[MS-PBEl] Cd2SSe [Pmmn], (100) surface, 9.7 Å film: work function = 4.92 eV
[PBEsol] UNI, two-dimensional (2D) nanosheet (remark: doubtful): work function = 3.98 eV
[PBEsol] (0001) rhombohedral samarium oxyfluoride surface, d_slab = 12.8 Å: work function = 4.95 eV
[HSE06] SrCa3Zn [Cm], (010) surface, 8.2 Å film: work function = 2.73 eV
[PBEsol] (110) ScTi₂Fe₃ surface [No. 123], d_slab = 12.5 Å: work function = 4.32 eV
[r2SCAN] In3SnBi [C2/m], (001) surface, 10.6 Å film: work function = 4.04 eV
[HSE06] NiHfAs₂, (100) slab, slab thickness of about 10 Å, indexed in the ordered cell, As atoms nearest the surface replaced with P: work function = 4.59 eV
[r2SCAN] (001) Ag₂ClF₂ surface [No. 70], d_slab = 9.5 Å: work function = 6.53 eV
[r2SCAN] (110) MgScIrNi surface [No. 216], d_slab = 8.8 Å: work function = 3.96 eV
[PBEsol] ThPb₃, (111) slab, about 11 Å thick, with indium in place of the outermost lead (remark: doubtful): work function = 3.79 eV
[r2SCAN] B19 MoRh [Pmma], (100) surface, 8.8 Å film: work function = 4.63 eV
[r2SCAN] Nb5WMn4 [P4/mmm], (110) surface, 8.7 Å film: work function = 4.48 eV
[r2SCAN] (100) AuCu₂SiS₄ surface [No. 121], d_slab = 13.4 Å: work function = 6.21 eV
[HSE06] (0001) IrPd₃As₈ surface [No. 148], d_slab = 3.5 Å (remark: doubtful: the cells may differ in a second way, such as a distortion that only some of them made, so their differences needn't come from the stated change): work function = 4.96 eV
[PBEsol] MgCu3Zn2 [P63/mmc], (10-10) surface, 3.6 Å film (remark: doubtful): work function = 4.19 eV
[PBEsol] V4AgGaC2 [P-6m2], (11-20) surface, 4.3 Å film: work function = 4.12 eV
[HSE06] MgNbRuAl [F-43m], (110) surface, 8.8 Å film: work function = 4.19 eV
[HSEsol] (110) Rh₄CoNi₅ surface [No. 12], d_slab = 10.5 Å (remark: doubtful: the run may have ended in a false, metastable or unconverged electronic or spin state): work function = 4.30 eV
[PBEsol] (11-20) Ba₂AuCu surface [No. 160], d_slab = 9.1 Å: work function = 2.64 eV
[HSE06] (010) NiIn₂ surface [No. 70], d_slab = 11.7 Å: work function = 3.98 eV
[PBEsol] (110) Ti₄Al₅ surface [No. 139], d_slab = 6.1 Å: work function = 4.43 eV
[HSE06] NbPd8 [I4/mmm], (100) surface, 8.2 Å film: work function = 4.69 eV
[HSE06] (10-10) Ti₂Al surface [No. 189], d_slab = 13.0 Å: work function = 3.48 eV
[PBEsol] VHf2TaC4 [R-3m], (11-20) surface, 6.3 Å film: work function = 3.74 eV